r2SCAN run on Fe2Ru3Ga [P-3m1] finished: theoretical VBM–CBM gap = 0.00 eV
r2SCAN run on Ti3WN6 [R-3] finished: V/N = 10.7 A^3/atom